DFT results

Compound	Symmetry	Theory	Result
Pr2Fe12P7	P3	r2SCAN meta-GGA	net moment without 4f moments 0.00 μB per formula unit
tetragonal BaRuAsF	P4/nmm	r2SCAN meta-GGA	plasma frequency 2.21 eV; rms Fermi velocity 4.79 ×10⁵ m/s; resistivity times mean free path 48.3 ×10⁻¹⁶ Ω m²; lowest plasma frequency 0.16 eV; highest plasma frequency 2.71 eV; resistivity times mean free path along best axis 32.3 ×10⁻¹⁶ Ω m²
Ba4Ta2O9	P63/m	r2SCAN meta-GGA	electron density of states mass 2.4 m_e; effective density of conduction states at 300 K 9.1e+19 per cm³; distance to the next conduction band 0.08 eV; hole mass 6.5 m_e; hole density of states mass 13 m_e; effective density of valence states at 300 K 1.2e+21 per cm³
La2Pd4Pt2Si	I4/mmm	r2SCAN meta-GGA	electrons per atom (filled shells, Pt 5d) 9.0; band centre from the Fermi level (filled shells, Pt 5d) -3.55 eV; electrons per atom (filled shells, Si 3p) 2.9; band centre from the Fermi level (filled shells, Si 3p) -4.07 eV